At the r2SCAN+rVV10 level, orthorhombic (oIII, Pca2_1) ZrO2 with 3.12% of its oxygen sites left vacant without charge compensation ((001) film, in-plane strain 0% (biaxial), Zr32O62 cell, uniform P → −P path via the tetragonal structure) (remark: this method missed its lab check; real films switch at far lower fields) shows an intrinsic Ec from the steepest slope of the path (forward) of 11.0 MV/cm and an intrinsic switching field from the maximum slope of the energy path, backward of 11.1 MV/cm.